Calculations on a surface Ru atom (bonded to H, 6 Al and 4 Ru; level with the adsorbate-free surface's top heavy atom; one of 2 alike) beside reacted SiH4 (split into SiH2 (on Ru) and 2 × H (on Ru)) on clean RuAl(110) (coverage 1.00 × 10¹⁴ cm⁻²) with PBEsol ΔSCF on r²SCAN+rVV10 geometries (remark: its lab check passed, but had no case like this; its calibration, in a metal, may not carry over; other products may be lower) yield a Ru 3d5/2 binding energy (referenced to the Fermi level, calibrated to one measured line) of 278.66 eV. With PBEsol ΔSCF on r²SCAN+rVV10 geometries, we obtain for a surface Ru atom (bonded to 9 Ru, and to O and C of the adsorbate; level with the adsorbate-free surface's top heavy atom) beside reacted W(CO)6 (split into C5O5W (on Ru) and CO (on Ru)) on pristine ruthenium (0001) substrate (coverage 0.99 × 10¹⁴ cm⁻²) (remark: its lab check passed, but had no case like this; other products may be lower) a Ru 3d5/2 binding energy (referenced to the Fermi level, calibrated to one measured line) of 279.89 eV and a Ru 3d5/2 relative binding energy (substrate line set to zero) of -0.11 eV.